DFT results

1. Ir at an W site in a-Ni₅₅W₄₅, averaged over sites: PBEsol on r²SCAN geometries (remark: the same calculation in r2SCAN missed its lab check; a learned potential made the glass; only 1 site gave a value; sites were chosen for an easy hop of the host's atom) vacancy-mechanism activation energy referenced to W self-diffusion, ΔEm − Eb with Eb positive for attraction -0.23 eV
2. Pt on W's site in amorphous WN, mean over sites: r²SCAN (remark: not checked against measurements; a learned potential made the glass; some hops end in hardly any well; some hops differ from the host atom's; some hops don't start from their lowest state; sites were chosen for an easy hop of the host's atom) vacancy-mechanism activation energy referenced to W self-diffusion, ΔEm − Eb with Eb positive for attraction -0.26 eV
3. Si at an W site in a-W₂N, averaged over sites: PBEsol on r²SCAN geometries (remark: not checked against measurements; a learned potential made the glass; some hops end in hardly any well; some hops differ from the host atom's; sites were chosen for an easy hop of the host's atom) vacancy-mechanism activation energy referenced to W self-diffusion, ΔEm − Eb with Eb positive for attraction -0.39 eV
4. Ge at an W site in a-WN, averaged over sites: PBEsol on r²SCAN geometries (remark: not checked against measurements; a learned potential made the glass; some hops don't start from their lowest state; only 1 site gave a value; sites were chosen for an easy hop of the host's atom) vacancy-mechanism activation energy referenced to W self-diffusion, ΔEm − Eb with Eb positive for attraction -1.36 eV